DFT results

Ti4CN3 (space group No. 65), +0.8% uniaxial strain along [010]
functional: PBEsol
V/N: 9.5 A^3/atom

In6WO12 (space group No. 148), +5.4% shear strain between [1-100] and [0001]
functional: PBE0@PBE
theoretical VBM–CBM gap: 4.26 eV

Ti5Rh (space group C2/m)
functional: r2SCAN
mean first-shell distance at the Ti site: 2.938 Å

TiNiAl6 (space group No. 12), at 5 GPa
functional: MACE-MPA-0 (machine-learned potential)
remark: doubtful: it relaxed to a cell whose proportions differ from the given one's by over 8%
V/N: 14.3 A^3/atom

C14H8O2 (space group P21/c), at 1.5 GPa
functional: MS1
electron band mass: 2.51 mₑ

ilmenite-type LiNbO3 (space group R-3), +1.5% uniaxial strain along [1-100]
functional: r2SCAN
remark: doubtful
hole effective mass (harmonic mean over directions): 1.776 mₑ

Ta3WS6 (space group R3), +1.6% uniaxial strain along [11-20]
functional: r2SCAN
c: 18.25 Å
calculated density: 8.670 g/cc
mean distance to the closest neighbouring atom: 2.427 Å
shortest S–neighbor distance in the first coordination shell: 2.398 Å
maximum distance from S to its first-shell neighbors: 2.546 Å
average Poisson strain: -0.752 %

Mg2CuInSe4 (space group No. 1), P1 order with 50% unlike pairs
functional: HSE06
remark: doubtful: it includes the strain energy of another functional's geometry
total energy with respect to the Cm configuration with 46% unlike-atom pairs: 9.001 meV/atom